Simulation summary

At the PBEsol+DMFT level, rhombohedral intermetallic RuPt₄ [R3̄m, #166] shows a largest local d moment surviving at long times in the paramagnet of 0.218 μB, a highest instantaneous on-site magnetic moment of the d electrons of 1.608 μB and a quasi-particle mass in units of the bare band mass of 1.066. According to PBEsol+DMFT, LiNaNb2S6 [Pmm2] has a largest local d moment surviving at long times in the paramagnet of 0.014 μB and a highest instantaneous on-site magnetic moment of the d electrons of 1.645 μB. At the PBEsol+DMFT level, rhombohedral intermetallic Ba₂NiLi [R3m, #160] shows a largest local d moment surviving at long times in the paramagnet of 0.049 μB, a highest instantaneous on-site magnetic moment of the d electrons of 0.844 μB and a quasi-particle mass in units of the bare band mass of 1.065. At the PBEsol+DMFT level, tetragonal intermetallic Pd₃Au [I4/mmm, #139] (-1.5% biaxial strain parallel to (100)) shows a largest local d moment surviving at long times in the paramagnet of 0.110 μB, a highest instantaneous on-site magnetic moment of the d electrons of 0.693 μB and a quasi-particle mass in units of the bare band mass of 1.195.